Simulation summary

Compound & Functional & Remark & Result \\
\hline
SnSe grown at 575 °C (anion share 1) with Na at a doping level of 10^20.03 cm⁻³ & our DFT code (r2SCAN) & - & log₁₀ of the hole density in cm⁻³ 20.26; log₁₀(compensating charge density/cm⁻³) 15.33; log10 concentration at the solubility limit (at./cm³) 20.50; supersaturation expressed as a chemical potential difference -0.158 eV \\
4H-SiC with aluminum doping of 10^20.4 cm⁻³ for a growth temperature of 2200 °C and an anion share of 1 & HSE06 defect energies in mass action & - & log₁₀ of the hole density in cm⁻³ 19.55; log10 concentration at the solubility limit (at./cm³) 20.30; supersaturation expressed as a chemical potential difference 0.0991 eV \\
Si with 5% Ge, doped with 10^16.1 cm⁻³ Ga, grown at 580 °C & VASP (PBEsol with hybrid band edges) & - & log₁₀ of the hole density in cm⁻³ 16.10; acceptor transition level relative to the VBM 0.0413 eV \\
magnesium-doped Cu₂O with a dopant concentration of 10^15 cm⁻³, annealed at 775 °C after growth at 950 °C, an anion share of 1 and a hydrogen partial pressure of 10^−2 bar & VASP (PBEsol) & hydrogen from H2 or its compound with the anion, whichever gives it the lower chemical potential & log₁₀ of the hole density in cm⁻³ 20.69 \\
lithium-doped ZnTe with a dopant concentration of 10^16 cm⁻³, annealed at 500 °C after growth at 500 °C, an anion share of 1 and a hydrogen partial pressure of 10^−1 bar & VASP (PBEsol with hybrid band edges) & - & log₁₀ of the hole density in cm⁻³ 16.08; log₁₀(compensating charge density/cm⁻³) 13.35; supersaturation expressed as a chemical potential difference -0.656 eV \\
WS₂ grown at 1100 °C (anion share 0.3) with Ta at a doping level of 10^19.8 cm⁻³ & HSE06 defect energies with mass action & - & log₁₀ of the hole density in cm⁻³ 18.63; supersaturation expressed as a chemical potential difference -0.771 eV \\
silicon alloyed with 28% germanium and grown at 700 °C with 10^19.5 gallium atoms per cubic centimeter & our DFT code (r2SCAN) & - & log₁₀ of the hole density in cm⁻³ 19.50; acceptor transition level relative to the VBM 0.0310 eV; supersaturation expressed as a chemical potential difference -0.264 eV \\
solid solution of 40 mol% AlSb in GaSb, Ge-doped at a level of 10^19.33 cm⁻³, grown under hydrogen (10^−3 bar, 700 °C, anion share 0) and thermally annealed at 350 °C & HSE (33% exact exchange) defect energies in mass action & - & log₁₀ of the hole density in cm⁻³ 19.33; log₁₀(compensating charge density/cm⁻³) 15.69; supersaturation expressed as a chemical potential difference -0.339 eV \\
MoS₂ grown at 650 °C (anion share 1) with Nb at a doping level of 10^18.7 cm⁻³ & our DFT code (r2SCAN) & - & log₁₀ of the hole density in cm⁻³ 18.19; log10 concentration at the solubility limit (at./cm³) 20.31; supersaturation expressed as a chemical potential difference -0.672 eV \\
CuGaO2 with 5% CuAlO2, doped with 10^20.7 cm⁻³ Mg, grown at 1050 °C with anion share 1 and copper share 1 and 10^0 bar of hydrogen, annealed at 500 °C & our DFT code (r2SCAN) & hydrogen from H2 or its compound with the anion, whichever gives it the lower chemical potential & log₁₀ of the hole density in cm⁻³ 20.17; log10 concentration at the solubility limit (at./cm³) 21.49; supersaturation expressed as a chemical potential difference -0.435 eV \\
CdTe with 10% ZnTe, doped with 10^18.9 cm⁻³ Na, grown at 1000 °C with anion share 0.5 and 10^0 bar of hydrogen, annealed at 600 °C & VASP (PBEsol) & - & log₁₀ of the hole density in cm⁻³ 18.26; acceptor transition level relative to the VBM 0.0493 eV; log₁₀(compensating charge density/cm⁻³) 18.44; log10 concentration at the solubility limit (at./cm³) 20.57; supersaturation expressed as a chemical potential difference -0.328 eV \\
nitrogen-doped ZnSe with a dopant concentration of 10^16.5 cm⁻³, annealed at 550 °C after growth at 550 °C, an anion share of 0 and a hydrogen partial pressure of 10^0 bar & HSE (33% exact exchange) defect energies with mass action & - & log₁₀ of the hole density in cm⁻³ 16.28 \\
SnS, doped with 10^19 cm⁻³ Li, grown at 450 °C with anion share 1 & HSE (33% exact exchange) defect energies in mass action & - & log₁₀ of the hole density in cm⁻³ 19.12; log₁₀(compensating charge density/cm⁻³) 13.52; log10 concentration at the solubility limit (at./cm³) 19.83; supersaturation expressed as a chemical potential difference -0.240 eV \\
zinc-doped GaSb with a dopant concentration of 10^19.38 cm⁻³, annealed at 400 °C after growth at 400 °C, an anion share of 1 and a hydrogen partial pressure of 10^−1 bar & our DFT code (r2SCAN) & - & log₁₀ of the hole density in cm⁻³ 19.38; acceptor transition level relative to the VBM 0.0106 eV; log₁₀(compensating charge density/cm⁻³) 12.26; supersaturation expressed as a chemical potential difference -0.605 eV \\
SnSe grown at 500 °C (anion share 1) with Tl at a doping level of 10^19.68 cm⁻³ & VASP (PBEsol) & - & log₁₀ of the hole density in cm⁻³ 20.15; acceptor transition level relative to the VBM 0.00121 eV; log₁₀(compensating charge density/cm⁻³) 13.58; supersaturation expressed as a chemical potential difference -0.465 eV \\
(Cu, Cl)-codoped ZnTe (10^15.87 and 10^16 cm⁻³, respectively) grown at 475 °C and an anion share of 1 & our DFT code (r2SCAN) & - & log₁₀ of the hole density in cm⁻³ 17.86; acceptor transition level relative to the VBM 0.0873 eV; log10 concentration at the solubility limit (at./cm³) 20.08; supersaturation expressed as a chemical potential difference 0.355 eV \\
CdTe grown at 1000 °C (anion share 0.6) with Li at a doping level of 10^20.6 cm⁻³ & our DFT code (r2SCAN) & - & log₁₀ of the hole density in cm⁻³ 19.69; acceptor transition level relative to the VBM 0.0498 eV; log10 concentration at the solubility limit (at./cm³) 21.39; supersaturation expressed as a chemical potential difference -0.129 eV \\
cadmium-doped GaS with a dopant concentration of 10^17.7 cm⁻³, annealed at 575 °C after growth at 900 °C, an anion share of 1 and a hydrogen partial pressure of 10^−2 bar & VASP (PBEsol with hybrid band edges) & hydrogen from H2 or its compound with the anion, whichever gives it the lower chemical potential & log₁₀ of the hole density in cm⁻³ 9.718; acceptor transition level relative to the VBM 0.566 eV; log10 concentration at the solubility limit (at./cm³) 17.38; supersaturation expressed as a chemical potential difference 0.117 eV \\
potassium-doped SnO with a dopant concentration of 10^20.1 cm⁻³, annealed at 275 °C after growth at 400 °C, an anion share of 1 and a hydrogen partial pressure of 10^−2.5 bar & VASP (PBEsol with hybrid band edges) & hydrogen from H2 or its compound with the anion, whichever gives it the lower chemical potential & log₁₀ of the hole density in cm⁻³ 20.10; log₁₀(compensating charge density/cm⁻³) 17.37; log10 concentration at the solubility limit (at./cm³) 17.17; supersaturation expressed as a chemical potential difference 0.619 eV \\
silicon alloyed with 10% germanium and grown at 850 °C with 10^19.55 beryllium atoms per cubic centimeter & VASP (PBEsol) & - & log₁₀ of the hole density in cm⁻³ 18.45; log₁₀(compensating charge density/cm⁻³) 15.65; supersaturation expressed as a chemical potential difference 0.481 eV \\
GaAs grown at 480 °C (anion share 0.8) with Zn at a doping level of 10^15.4 cm⁻³ & our DFT code (r2SCAN) & - & log₁₀ of the hole density in cm⁻³ 15.40; acceptor transition level relative to the VBM 0.0222 eV; log10 concentration at the solubility limit (at./cm³) 20.12; supersaturation expressed as a chemical potential difference -1.23 eV \\
germanium-doped GaAs with a dopant concentration of 10^16.4 cm⁻³, annealed at 350 °C after growth at 550 °C, an anion share of 0 and a hydrogen partial pressure of 10^−3.5 bar & our DFT code (r2SCAN) & - & log₁₀ of the hole density in cm⁻³ 16.47; log10 concentration at the solubility limit (at./cm³) 19.74; supersaturation expressed as a chemical potential difference -0.971 eV \\
WSe₂ grown at 1100 °C (anion share 0.55) with Ta at a doping level of 10^20.7 cm⁻³ & HSE06 defect energies with mass action & - & log₁₀ of the hole density in cm⁻³ 20.70; supersaturation expressed as a chemical potential difference -0.200 eV \\
magnesium-doped GaP with a dopant concentration of 10^17.6 cm⁻³, annealed at 550 °C after growth at 720 °C, an anion share of 0.5 and a hydrogen partial pressure of 10^−1 bar & VASP (PBEsol with hybrid band edges) & - & log₁₀ of the hole density in cm⁻³ 17.51; acceptor transition level relative to the VBM 0.0392 eV; supersaturation expressed as a chemical potential difference 0.136 eV \\
hexagonal 4H-SiC grown at T = 1700 °C (anion share 1) and doped to 10^17.5 cm⁻³ with aluminum and to 10^17.2 cm⁻³ with tin & our DFT code (r2SCAN) & - & log₁₀ of the hole density in cm⁻³ 17.09; log10 concentration at the solubility limit (at./cm³) 20.18; supersaturation expressed as a chemical potential difference 0.318 eV \\
magnesium-doped InP with a dopant concentration of 10^17.6 cm⁻³, annealed at 550 °C after growth at 720 °C, an anion share of 1 and a hydrogen partial pressure of 10^−1 bar & VASP (PBEsol with hybrid band edges) & - & log₁₀ of the hole density in cm⁻³ 17.39; acceptor transition level relative to the VBM 0.0331 eV; log₁₀(compensating charge density/cm⁻³) 16.93; supersaturation expressed as a chemical potential difference 0.242 eV \\
1700 °C-grown diamond (C) B-doped to 10^19.7 cm⁻³ & VASP (PBEsol) & - & log₁₀ of the hole density in cm⁻³ 18.77; log10 concentration at the solubility limit (at./cm³) 20.32; supersaturation expressed as a chemical potential difference -0.574 eV \\
AlAs grown at 900 °C (anion share 0.1) with Be at a doping level of 10^17.2 cm⁻³ & VASP (PBEsol) & - & log₁₀ of the hole density in cm⁻³ 17.15; log10 concentration at the solubility limit (at./cm³) 19.15; supersaturation expressed as a chemical potential difference -0.587 eV \\
germanium containing 10^18.5 aluminum atoms per cm³ and grown at 900 °C & our DFT code (r2SCAN) & - & log₁₀ of the hole density in cm⁻³ 18.56; acceptor transition level relative to the VBM 0.00709 eV; log10 concentration at the solubility limit (at./cm³) 20.84 \\
silicon containing 10^19.3 gallium atoms per cm³ and grown at 900 °C & VASP (PBEsol with hybrid band edges) & - & log₁₀ of the hole density in cm⁻³ 19.30; log₁₀(compensating charge density/cm⁻³) 13.92 \\
ZnTe–CdTe mixed crystal with 10% CdTe and As impurities at a density of 10^18.2 cm⁻³ (growth conditions: 1000 °C, anion share 0.7) & VASP (PBEsol with hybrid band edges) & - & log₁₀ of the hole density in cm⁻³ 18.03; acceptor transition level relative to the VBM 0.0519 eV; log₁₀(compensating charge density/cm⁻³) 15.48; supersaturation expressed as a chemical potential difference -0.331 eV \\
silicon containing 10^20.4 boron atoms per cm³ and grown at 1200 °C & HSE (25% exact exchange in Si, 33% in Ge) defect energies with mass action & - & log₁₀ of the hole density in cm⁻³ 20.40; log10 concentration at the solubility limit (at./cm³) 19.68; supersaturation expressed as a chemical potential difference 0.420 eV \\